Simulation summary

monoclinic Sn<sub>3</sub>Te<sub>2</sub>S<sub>2</sub> (C2/m) was studied in rev-vdW-DF2, where its θ<sub>D</sub> from the mean sound velocity equals 169.1 K.
Within LDA, a neutral Y vacancy (site 1 of 2) in Y6GaTe5 (C2/m) (36-atom cell, from the pure elements) (remark: doubtful: it includes the strain energy of another functional's geometry) is found to have a formation energy of 1.9 eV.
The (110) surface plane of tetragonal TiNb<sub>2</sub>Ru<sub>3</sub> (P4/mmm) (slab thickness = 4.3 Å) was studied in HSE06, where its electronic density of states near the Fermi level (within about 0.2 eV) equals 0.634 states/eV per atom.
A neutral Al monovacancy (VAl) (site 1 of 3) in tetragonal Ba<sub>2</sub>Ag<sub>3</sub>ZnAl<sub>4</sub> (P-4m2) (30-atom cell, μ<sub>i</sub> = μ<sub>i</sub>(pure element)) was studied in r2SCAN, where its formation energy equals 0.9 eV.
A neutral Ni monovacancy (VNi) (12-fold site) in rhombohedral Ni<sub>2</sub>CuAl<sub>5</sub> (R3m) (32-atom simulation cell) was studied in r2SCAN, where its electronic density of states near the Fermi level (within about 0.4 eV) equals 0.393 states/eV per atom.
The (11-20) surface plane of trigonal InSn<sub>2</sub>Te<sub>3</sub> (P-3m1) (slab thickness = 4.4 Å) was studied in HSE06, where its computed VBM–CBM gap equals 0.0 eV.
A free-standing 2D crystal of trigonal ScSiTe<sub>3</sub> (P-31m) (2-layer-thick film) was studied in r2SCAN+rVV10, where its EA equals 4.8 eV.
The (10-10) surface plane of rhombohedral PdRhSe<sub>3</sub> (R-3) (slab thickness = 3.7 Å) was studied in PBEsol, where its EA equals 4.8 eV.
The (101) surface plane of tetragonal NiAlNO (P4/nmm) (slab thickness = 15.6 Å) was studied in GAM (remark: doubtful: it includes the strain energy of another functional's geometry), where its surface energy per unit area equals 0.6 J/m^2.
Within AM05, the (110) surface plane of cubic TiTcCoSn (F-43m) (slab thickness = 6.5 Å) is found to have an electron work function of 4.1 eV.
Co2Al5 (R-3m) was studied in BEEF-vdW, where its electronic density of states near the Fermi level (within about 0.2 eV) equals 0.545 states/eV per atom, its spin polarization P close to the Fermi level equals -20.95 % and its highest spin moment of any atom equals 0.675 μB.
A Pb dopant on an In site (PbIn) in tetragonal LaAuZn<sub>2</sub>In (I-4m2) (1/5 substitution) was studied in r2SCAN, where its electronic density of states near the Fermi level (within about 0.4 eV) equals 0.563 states/eV per atom.